Task: estimate the DFT (r2SCAN) result for Mn2Te3 (P6_3/mcm).
Answer: closest Mn–Te contact distance 2.82 Å

Task: estimate the DFT (r2SCAN) result for DyYO2(CN2) (P3m1).
Answer: closest C–N contact distance 1.23 Å, closest Dy–O contact distance 2.22 Å and closest Y–O contact distance 2.23 Å

Q: What does DFT (r2SCAN) give for BaSn2 (I4_1/amd)?
A: The NN Sn–Sn separation is 2.80 Å and the closest Ba–Sn contact distance is 3.75 Å.

Task: estimate the DFT (r2SCAN) result for VCrMn (P4mm).
Answer: NN Cr–Cr separation 2.57 Å, closest V–Cr contact distance 2.57 Å and closest V–Mn contact distance 2.57 Å

Q: What does DFT (r2SCAN) give for Ca2IrGa2 (C2/m)?
A: The closest Ir–Ga contact distance is 2.48 Å, the closest Ca–Ga contact distance is 3.03 Å and the closest Ca–Ir contact distance is 3.12 Å.

Task: estimate the DFT (r2SCAN) result for Sr3Mg2Sn9 (Immm).
Answer: NN Sn–Sn separation 3.02 Å, closest Mg–Sn contact distance 3.07 Å and closest Sr–Sn contact distance 3.48 Å

Task: estimate the r2SCAN+rVV10 result for C14H15NO (Pc).
Answer: closest H–O contact distance 1.01 Å, closest H–N contact distance 1.02 Å, closest C–H contact distance 1.08 Å, closest C–O contact distance 1.37 Å and NN C–C separation 1.39 Å

Task: estimate the r2SCAN+rVV10 result for Fr3H2F (Immm).
Answer: closest Fr–F contact distance 3.06 Å and closest Fr–H contact distance 3.14 Å

Task: estimate the DFT (r2SCAN) result for NaRu2(P2O7)2 (P-1).
Answer: closest P–O contact distance 1.50 Å, closest Ru–O contact distance 1.96 Å and closest Na–O contact distance 2.32 Å

Q: What does DFT (r2SCAN) give for Ti4FeAl2O (P-3m1)?
A: The closest Ti–O contact distance is 2.13 Å, the closest Ti–Fe contact distance is 2.55 Å and the closest Ti–Al contact distance is 2.76 Å.

Task: estimate the DFT (r2SCAN) result for BaInGa2 (Pnma).
Answer: NN Ga–Ga separation 2.57 Å, closest In–Ga contact distance 2.81 Å and closest Ba–Ga contact distance 3.48 Å

Q: What does r2SCAN+U give for KBaNpO4 (I4mm)?
A: The closest Np–O contact distance is 2.00 Å, the closest Ba–O contact distance is 2.60 Å and the closest K–O contact distance is 2.65 Å.

Q: What does r2SCAN+rVV10 give for InTe2 (C2/m)?
A: The NN Te–Te separation is 2.74 Å and the closest In–Te contact distance is 2.87 Å.

Task: estimate the DFT (r2SCAN) result for Ba2Cu2In (Cmmm).
Answer: NN Cu–Cu separation 2.49 Å, closest Cu–In contact distance 3.33 Å and closest Ba–Cu contact distance 3.34 Å

Task: estimate the DFT (r2SCAN) result for GeRuS (Pmn2_1).
Answer: closest Ru–S contact distance 2.30 Å and closest Ge–Ru contact distance 2.41 Å

Q: What does r2SCAN+U give for CaPbCoF6 (P-31c)?
A: The closest Co–F contact distance is 2.05 Å, the closest Ca–F contact distance is 2.25 Å and the closest Pb–F contact distance is 2.47 Å.

Q: What does DFT (r2SCAN) give for LiNb8O14 (Pbam)?
A: The closest Nb–O contact distance is 1.95 Å and the closest Li–O contact distance is 2.66 Å.

Task: estimate the DFT (r2SCAN) result for NbWFe4 (F-43m).
Answer: NN Fe–Fe separation 2.41 Å, closest Nb–Fe contact distance 2.83 Å and closest W–Fe contact distance 2.83 Å

Q: What does DFT (r2SCAN) give for HfV2 (P6_3/mmc)?
A: The NN V–V separation is 2.58 Å and the closest Hf–V contact distance is 2.97 Å.

Q: What does DFT (r2SCAN) give for RbLiU2S5 (I4/mcm)?
A: The closest Li–S contact distance is 2.40 Å, the closest U–S contact distance is 2.70 Å and the closest Rb–S contact distance is 3.48 Å.

Task: estimate the DFT (r2SCAN) result for YNi5Zn7 (Imm2).
Answer: closest Ni–Zn contact distance 2.43 Å, NN Ni–Ni separation 2.45 Å and closest Y–Zn contact distance 2.81 Å

Task: estimate the DFT (r2SCAN) result for Cs2ZnF4 (I4/mmm).
Answer: closest Zn–F contact distance 1.97 Å and closest Cs–F contact distance 3.02 Å

Q: What does DFT (r2SCAN) give for TaRe3Be8 (P3m1)?
A: The NN Be–Be separation is 2.16 Å, the closest Re–Be contact distance is 2.54 Å and the closest Ta–Be contact distance is 2.59 Å.

Task: estimate the r2SCAN+rVV10 result for C10H14CdN4O4 (P-1).
Answer: closest N–H contact distance 1.04 Å, closest C–H contact distance 1.08 Å, closest C–O contact distance 1.26 Å, closest C–N contact distance 1.34 Å and closest Cd–N contact distance 2.28 Å

Q: What does r2SCAN+U give for Li3NiCo2O6 (C2/m)?
A: The closest Co–O contact distance is 1.91 Å, the closest Ni–O contact distance is 1.91 Å and the closest Li–O contact distance is 1.98 Å.

Q: What does r2SCAN+rVV10 give for Cs3ThU2Te6 (C2/m)?
A: The closest Th–Te contact distance is 3.16 Å, the closest U–Te contact distance is 3.19 Å and the closest Cs–Te contact distance is 3.76 Å.

Task: estimate the DFT (r2SCAN) result for Au5Zn4 (Immm).
Answer: closest Au–Zn contact distance 2.69 Å

Task: estimate the DFT (r2SCAN) result for Cs2Rb3TlF6 (C2/m).
Answer: closest Rb–F contact distance 2.79 Å, closest Tl–F contact distance 2.83 Å and closest Cs–F contact distance 2.92 Å

Task: estimate the r2SCAN+rVV10 result for Rb4Fe2S5 (P-1).
Answer: closest Fe–S contact distance 2.21 Å and closest Rb–S contact distance 3.14 Å

Task: estimate the DFT (r2SCAN) result for La2RuAuIn (P2_1/m).
Answer: closest Ru–In contact distance 2.71 Å, closest La–Ru contact distance 2.79 Å and closest Au–In contact distance 2.94 Å

Task: estimate the DFT (r2SCAN) result for Sr2Pd3ZnGa4 (P-4m2).
Answer: closest Pd–Ga contact distance 2.55 Å, closest Zn–Ga contact distance 2.56 Å and closest Sr–Ga contact distance 3.36 Å

Task: estimate the DFT (r2SCAN) result for Ba3Al2N4 (C2/c).
Answer: closest Al–N contact distance 1.92 Å and closest Ba–N contact distance 2.70 Å